{"formula": "Si dangling bond (backed by three C) with added OH near the interface of SiO2 on the polar faces of 4H-SiC", "case": "0.8 Å into the 4H-SiC from interface 1, the Si face, (0001), of 4H-SiC against SiO2", "xc": "HISS", "remark": "one site in one model; the site was built around H, so may be tight; a lower structure may be missing; not checked against measurements", "E_bind (>0 = bound) relative to free OH•, charge 0 before and after [eV]": 4.83, "binding energy (positive if bound) relative to a free OH radical (Fermi level at the VBM of 4H-SiC) [eV]": 2.83, "binding energy (positive if bound) relative to a free OH radical (Fermi level at mid-gap of 4H-SiC) [eV]": 4.67, "binding energy (positive if bound) relative to a free OH radical (Fermi level at the CBM of 4H-SiC) [eV]": 4.69}
{"formula": "Si dangling bond (backed by three Si) with added OH near the interface of HfO2 on Si(001)", "case": "0.7 Å into the Si from interface 2, the lower (001) face of Si against HfO2", "xc": "HISS", "remark": "one site in one model; the site was built around H, so may be tight; a lower structure may be missing; the passivant also bonds to other atoms; a nearby site is lower; a lower state of another sort isn't counted; not checked against measurements", "E_bind (>0 = bound) relative to free OH•, charge 0 before and after [eV]": 5.67, "binding energy (positive if bound) relative to a free OH radical (Fermi level at the VBM of Si) [eV]": 5.64, "binding energy (positive if bound) relative to a free OH radical (Fermi level at mid-gap of Si) [eV]": 5.28, "binding energy (positive if bound) relative to a free OH radical (Fermi level at the CBM of Si) [eV]": 4.57}
{"formula": "Si dangling bond (backed by three N) with added OH near the interface of Si3N4 on the polar faces of GaN", "case": "1.0 Å into the amorphous Si3N4 from interface 2, the N face, (000-1), of GaN against Si3N4", "xc": "r²SCAN", "remark": "one site in one model; the site was built around H, so may be tight; a lower structure may be missing; not checked against measurements", "E_bind (>0 = bound) relative to free OH•, charge 0 before and after [eV]": 5.66, "binding energy (positive if bound) relative to a free OH radical (Fermi level at the VBM of GaN) [eV]": 3.29, "binding energy (positive if bound) relative to a free OH radical (Fermi level at mid-gap of GaN) [eV]": 4.47, "binding energy (positive if bound) relative to a free OH radical (Fermi level at the CBM of GaN) [eV]": 5.65}
{"formula": "Si dangling bond (backed by two O and one Ge) with added OH near the interface of SiO2 on Ge(001)", "case": "1.1 Å into the amorphous SiO2 from interface 2", "xc": "r²SCAN", "remark": "one site in one model; a nearby site is lower; a lower state of another sort isn't counted; the site was built around H, so may be tight; a lower structure may be missing; not checked against measurements", "E_bind (>0 = bound) relative to free OH•, charge 0 before and after [eV]": 5.59}